DFT results

Ba3N (space group P-31m, no. 162), neutral Ba monovacancy, 24-site supercell, μ_Ba at the Ba-rich limit by PBE => defect formation energy 0.77 eV
Al4N3P (space group P3m1, no. 156), neutral N monovacancy (site 1 of 3), 32-atom simulation cell, with respect to the elemental phases by SCAN (remark: doubtful: it includes the strain energy of another functional's geometry) => defect formation energy 5.17 eV
Cu2O (space group R-3m, no. 166), neutral Cu monovacancy (4-fold site), 24-site supercell, μ_O at the O-rich limit by PBEsol => defect formation energy -0.04 eV
PtPBr (space group P3m1), neutral P vacancy, 27-atom cell, from the pure elements by PET-OMAD-S (machine-learned potential) (remark: doubtful: it includes the strain energy of another functional's geometry) => defect formation energy 2.21 eV